Within HSE, Na3Sr3Zn3Bi2As (#44) (remark: doubtful: it includes the strain energy of another functional's geometry) is found to have an energy of mixing from NaSrZnBi and NaSrZnAs in the F-43m structure of -7.142 meV/atom.